Calculated properties

At the ωB97M-V without VV10//ωB97X-D3(BJ) level, gaseous Ta(OEt) (name: ethoxotantalum) (remark: not checked against measurements) shows a mean static electronic polarizability volume α′ of 16.6 Å^3. According to ωB97M-V without VV10//ωB97X-D3(BJ), gaseous GeCpCl3 (name: trichloro(cyclopentadienyl)germane) (remark: not checked against measurements) has a mean static electronic polarizability volume α′ of 18.7 Å^3. At the ωB97M-V without VV10//ωB97X-D3(BJ) level, gaseous ZnH(CF3) (name: hydrido(trifluoromethyl)zinc) (remark: not checked against measurements) shows a mean static electronic polarizability volume α′ of 6.09 Å^3. According to ωB97M-V without VV10//ωB97X-D3(BJ), gaseous SnMe2Cl2 (name: dichlorodimethyltin) (remark: not checked against measurements) has a mean static electronic polarizability volume α′ of 13.8 Å^3. At the ωB97M-V without VV10//ωB97X-D3(BJ) level, gaseous Rh(CO)2 (name: dicarbonylrhodium) (remark: not checked against measurements) shows a mean static electronic polarizability volume α′ of 9.92 Å^3. According to ωB97M-V without VV10//ωB97X-D3(BJ), gaseous Ni(CO)2(PF3) (name: dicarbonyl(trifluorophosphine)nickel) (remark: not checked against measurements) has a mean static electronic polarizability volume α′ of 12.3 Å^3. According to ωB97M-V without VV10//ωB97X-D3(BJ), gaseous Zr(NHMe)4 (name: tetrakis(methylamido)zirconium) (remark: not checked against measurements) has a mean static electronic polarizability volume α′ of 19.7 Å^3. According to ωB97M-V without VV10//ωB97X-D3(BJ), gaseous CoCp(OH2) (name: aqua(cyclopentadienyl)cobalt) (remark: not checked against measurements) has a mean static electronic polarizability volume α′ of 13.1 Å^3. At the ωB97M-V without VV10//ωB97X-D3(BJ) level, gaseous Mo(cod)(CO)2 (name: dicarbonyl(1,5-cyclooctadiene)molybdenum) (remark: not checked against measurements) shows a mean static electronic polarizability volume α′ of 24.6 Å^3. According to ωB97M-V without VV10//ωB97X-D3(BJ), gaseous ReF6 (name: rhenium hexafluoride) (remark: not checked against measurements) has a mean static electronic polarizability volume α′ of 7.18 Å^3. At the ωB97M-V without VV10//ωB97X-D3(BJ) level, gaseous GaFI (name: fluoroiodogallium) (remark: not checked against measurements) shows a mean static electronic polarizability volume α′ of 10.1 Å^3. According to ωB97M-V without VV10//ωB97X-D3(BJ), gaseous MoMeF3 (name: trifluoro(methyl)molybdenum) (remark: not checked against measurements) has a mean static electronic polarizability volume α′ of 7.79 Å^3. At the ωB97M-V without VV10//ωB97X-D3(BJ) level, gaseous CH3CHF (name: 1-fluoroethyl radical) (remark: not checked against measurements) shows a mean static electronic polarizability volume α′ of 4.28 Å^3. According to ωB97M-V without VV10//ωB97X-D3(BJ), gaseous Bi(vinyl)2 (name: divinylbismuth) (remark: not checked against measurements) has a mean static electronic polarizability volume α′ of 15.5 Å^3. According to ωB97M-V without VV10//ωB97X-D3(BJ), gaseous SI2 (name: sulfur diiodide) (remark: not checked against measurements) has a mean static electronic polarizability volume α′ of 13.8 Å^3. At the ωB97M-V without VV10//ωB97X-D3(BJ) level, gaseous MoOCl(NH2) (name: amidochlorooxomolybdenum) (remark: not checked against measurements; a ground state's spin is unsure) shows a mean static electronic polarizability volume α′ of 9.97 Å^3.